DFT results

| compound | system | theory | remark | reactive adsorption energy relative to the gas-phase molecule (negative = exothermic) [eV] |
|---|---|---|---|---|
| W(CO)6 adsorbed on bare Ni(111) | coverage 1.20 per nm², reacted: split into WC4O4 (on Ni) and 2 × CO (on Ni), 2 W-C bonds opened and 2 W-O bonds formed | rev-vdW-DF2 | the same calculation in r2SCAN+rVV10 missed its lab check; other products may be lower | -2.77 |
| O2 adsorbed on bare GaP(110) | coverage 0.80 per nm², reacted: split into 2 × O (on Ga and P), 1 O-O bond opened | r2SCAN+rVV10 | this method missed its lab check; other products may be lower | -4.86 |
| NH2 on β-Si3N4(0001) with 6.0 H atoms bonded to surface Si and 6.0 NH groups per nm² | coverage 0.67 per nm², reacted: its N on 1 Si, H came loose from the slab, and in the surface 1 Si-H bond opened | ωB97M-V//r2SCAN+rVV10 | not checked against measurements; other products may be lower | -0.84 |
| GeCl4 adsorbed on bare monoclinic HfO2(-111) | coverage 0.76 per nm², reacted: split into GeCl3 (on Hf and O) and Cl (on Hf), 1 Ge-Cl bond opened | RPBE-D3//r2SCAN+rVV10 | not checked against measurements; other products may be lower | -1.74 |